compound  symmetry  system  method  remark  γ_surf [J m⁻²]
LiCaMgPd13Si2(001) surface  P4mm  -  DFT-r2SCAN  -  1.27
CuSi2P3(101) surface  Cc  -  DFT-r2SCAN  -  0.93
Ra2RuH6(110) surface  Fm-3m  -  r²SCAN+rVV10  -  0.71
Y2TeO6(10-11) surface  P321  -  DFT-r2SCAN  may be polar  1.35
Na2Ge2O5(510) surface  Ima2  -  DFT-r2SCAN  perhaps lowered by a distortion  1.00
Na7O2(PO4)  Pna2_1  (201) face  DFT-r2SCAN  may be polar  0.60
ZnSe2O5  Pbcn  (111) surface  r²SCAN+rVV10  perhaps lowered by a distortion  0.50
Ni20Ga3B6(111) surface  Fm-3m  non-spin-polarized  DFT-r2SCAN  -  2.18
FeGa  Pnma  (210) surface  DFT-r2SCAN  -  1.13
Cd2Cr3IrS8  R-3m  (11-23) surface  DFT-r2SCAN  may be polar  0.91
Zr2Se3S3(102) surface  P2_1/m  -  DFT-r2SCAN  -  0.19
Na5Mg10In4GaTe20  P21  (10-2) surface  r²SCAN+rVV10  may be polar  0.42
SrGa12O19  P63/mmc  (10-12) surface  DFT-r2SCAN  -  1.49
Lu27In7ZrN35  R3  (10-14) surface  DFT-r2SCAN  -  1.86
Zr3Fe2Ge2Si  Cmcm  (010) surface  DFT-r2SCAN  -  1.48
RbCdCl3(110) surface  Pnma  -  r²SCAN+rVV10  perhaps lowered by a distortion  0.37